PBEsol at r2SCAN's lattice gives a P(N)-N(i) pair in gallium mononitride (q = +1, point group C1) a mean separation of the defect's phosphorus atom from 2 neighbouring nitrogen atoms of 1.774 Å and a mean separation of the defect's nitrogen atom from 3 neighbouring gallium atoms of 1.912 Å.